{"formula": "a single Ir adatom at a B step (with a triangular microfacet) of Re(0001)", "xc": "transition-state theory on PBEsol with r2SCAN+rVV10's prefactor", "remark": "the same calculation in r2SCAN+rVV10 missed its lab check on barriers", "interlayer mass-transport rate per path, hopping mechanism, downward, at 25 °C [s⁻¹]": 7200, "interlayer mass-transport rate per path, hopping mechanism, downward, at 100 °C [s⁻¹]": 380000, "interlayer mass-transport rate per path, hopping mechanism, downward, at 250 °C [s⁻¹]": 3.5e+07, "interlayer mass-transport rate per path, hopping mechanism, downward, at 400 °C [s⁻¹]": 4.3e+08}
{"formula": "a single Al adatom at a B step (with a triangular microfacet), with Zn in every second site of its edge, of Al(111)", "xc": "transition-state theory on RPBE with r2SCAN+rVV10's prefactor", "remark": "the same calculation in r2SCAN+rVV10 missed its lab check on barriers; the adatom is metastable, as it's lower once it enters or rearranges the surface; the added element's arrangement is assumed", "interlayer mass-transport rate per path, hopping mechanism, downward, at 25 °C [s⁻¹]": 1.3e+09, "interlayer mass-transport rate per path, hopping mechanism, downward, at 100 °C [s⁻¹]": 6e+09, "interlayer mass-transport rate per path, hopping mechanism, downward, at 250 °C [s⁻¹]": 3.5e+10, "interlayer mass-transport rate per path, hopping mechanism, downward, at 400 °C [s⁻¹]": 9.1e+10}
{"formula": "individual Cr adatom at the Hf(0001) B-step with triangular microfacets", "xc": "transition-state theory on r2SCAN+rVV10 with PBEsol's prefactor", "remark": "this method missed its lab check on barriers; the slab's magnetism may be an artefact", "interlayer mass-transport rate per path, hopping mechanism, downward, at 25 °C [s⁻¹]": 1.3e-07, "interlayer mass-transport rate per path, hopping mechanism, downward, at 100 °C [s⁻¹]": 0.00097, "interlayer mass-transport rate per path, hopping mechanism, downward, at 250 °C [s⁻¹]": 25, "interlayer mass-transport rate per path, hopping mechanism, downward, at 400 °C [s⁻¹]": 7200}
{"formula": "single iridium adatom at an A-type step, with its square microfacet, on Os(0001)", "xc": "transition-state theory on r2SCAN+rVV10", "remark": "this method missed its lab check on barriers", "interlayer mass-transport rate per path, hopping mechanism, downward, at 25 °C [s⁻¹]": 2.3, "interlayer mass-transport rate per path, hopping mechanism, downward, at 100 °C [s⁻¹]": 590, "interlayer mass-transport rate per path, hopping mechanism, downward, at 250 °C [s⁻¹]": 340000, "interlayer mass-transport rate per path, hopping mechanism, downward, at 400 °C [s⁻¹]": 1.1e+07}